At the DD-PBE0 on HSE06 geometries level, the Be$_\text{In}$ defect in bixbyite In$_2$O$_3$ (Ia$\bar{3}$, cubic) (charge +1, spin 1, on the In site with 6 O at a mean 2.19 Å, about C1 symmetry, nucleus: In with 6 O at 2.14 to 2.32 Å, 2.24 Å from the atom with the most spin) (remark: a lower, rearranged state exists; the isotropic part lacks core polarization) shows an A$_{iso}$(¹¹⁵In) of -37.2 MHz and a ¹¹⁵In anisotropic HF coupling A$_{aniso}$ (A∥ = A$_{iso}$ + 2A_aniso) of -1.00 MHz.